{"compound": "Li₄PbNiO₆", "space_group": "C2", "method": "r2SCAN+U", "field gradient Vzz (Pb) [×10²¹ V/m²]": 14.2, "field gradient's asymmetry (Pb)": 0.02, "field gradient Vzz (Ni) [×10²¹ V/m²]": -0.37, "field gradient's asymmetry (Ni)": 0.61, "quadrupole coupling size (Ni) [MHz]": 1.44, "highest NQR line (Ni) [MHz]": 0.765}
{"compound": "KBa₂UO₅", "space_group": "Immm", "method": "r2SCAN+U", "computed least direct gap [eV]": 2.38, "computed band gap with spin-orbit coupling [eV]": 2.14}
{"compound": "Hf6AuSn2", "space_group": "P-62m", "method": "r2SCAN", "mean Bader charge (Hf) [e]": 1.00, "mean Bader charge (Au) [e]": -2.47, "mean Bader charge (Sn) [e]": -1.77}
{"compound": "ScCoIn₂", "space_group": "Cmcm", "method": "r2SCAN", "states at the Fermi level [per eV per atom]": 0.34}